Simulation summary

Calculations on L10 PdPt (space group No. 123) with r2SCAN yield an abs. cross section per particle volume (small sphere in water, 400–700 nm) of 12 μm²/μm³ and an abs. cross section per particle volume (small sphere in water, 700–1350 nm) of 2.2 μm²/μm³.